formula	space group	method	remark	result	experiment
Ba1 Ga2 Ge1 Se6	P1	hybrid DFT (HSE06)	-	calculated direct gap E_g^dir 2.86 eV	Ba1 Ga2 Ge1 Se6 (R3): band gap 2.81 eV
layered Li2Ti3O7	-	hybrid DFT (HSE06)	-	calculated direct gap E_g^dir 4.86 eV	-
Pr2SiO4(CN2)	P-1	r2SCANh	4f levels left out	calculated direct gap E_g^dir 5.05 eV; calculated E_g (with SOC) 5.00 eV	-
Cd3 Mg2 S4 Te1	Cmc21	hybrid DFT (HSE06)	-	calculated direct gap E_g^dir 2.53 eV	-
O8 Pb1 Sn3	P3221	hybrid DFT (HSE06)	-	calculated direct gap E_g^dir 2.62 eV	-
B7 Na3 O12	P-1	hybrid DFT (HSE06)	-	calculated direct gap E_g^dir 6.80 eV	-
Na3SiTe3	P21/c	hybrid DFT (HSE06)	-	calculated direct gap E_g^dir 2.76 eV; calculated E_g (with SOC) 2.66 eV	-
As4 Be1 Mg1 Si2	I-4	hybrid DFT (HSE06)	-	calculated direct gap E_g^dir 1.78 eV; mass density 3.82 g cm⁻³; ΔE vs. competing phases 49 meV per atom	-
PbTi2O5	C2	hybrid DFT (HSE06)	-	calculated direct gap E_g^dir 3.77 eV	-
chalcopyrite CuBSe2	I-42d	hybrid DFT (HSE06)	-	calculated direct gap E_g^dir 2.39 eV	-
O11 Sr1 Zr5	P21/c	r2SCANh	-	calculated direct gap E_g^dir 5.79 eV; calculated E_g (with SOC) 5.79 eV; mass density 4.83 g cm⁻³; ΔE vs. competing phases 107 meV per atom	-
kesterite Cu2ZnSnS4	-	hybrid DFT (HSE06)	-	calculated direct gap E_g^dir 1.31 eV	-
Cu2MgSiS4	I-42m	HSE06+D3	-	calculated direct gap E_g^dir 3.16 eV; mass density 3.53 g cm⁻³; ΔE vs. competing phases 2 meV per atom	Cu2MgSiS4 (orthorhombic, Pmn21): band gap 3.2 eV; Cu2MgSiS4 (phase not stated): density 3.392 g/cm³ (X-ray density, orthorhombic)
Ca1 Cu2 O4	I41/a	hybrid DFT (HSE06)	-	calculated direct gap E_g^dir 2.31 eV	-
In1 Na1 O8 W2	P2/c	DFT (r2SCAN)	-	calculated direct gap E_g^dir 3.75 eV	-
Cu1 Li1 O6 V2	R3	r2SCAN+U	-	calculated direct gap E_g^dir 1.22 eV	-